DFT results

Task: estimate the r2SCAN result for a Tb2PtAl6Si4(0001) slab [R-3m, no. 166].
Answer: surface energy per unit area 0.97 J/m²

Q: What does r2SCAN+rVV10 give for the (11-2) surface of La2MgZrO6 [P21/c]?
A: The surface energy per unit area is 1.47 J/m².

Q: What does r2SCAN give for the (103) surface of SrZnH4 [I41/a]?
A: The surface energy per unit area is 0.50 J/m².

Q: What does r2SCAN give for an Y6Pt2C(011) slab [P21/c, no. 14]?
A: The surface energy per unit area is 1.11 J/m².

Q: What does r2SCAN give for a KSmO2(10-17) slab [R-3m, no. 166]?
A: The surface energy per unit area is 0.71 J/m².

Q: What does r2SCAN+D4 give for a SbAs3Te6(001) slab [P21/m, no. 11]?
A: The surface energy per unit area is 0.17 J/m².

Task: estimate the r2SCAN result for a Cd2GeO4(310) slab [Pnma, no. 62].
Answer: surface energy per unit area 0.72 J/m²

Q: What does r2SCAN give for the (107) surface of Co4Ru3 [I4/mmm]?
A: The surface energy per unit area is 2.23 J/m².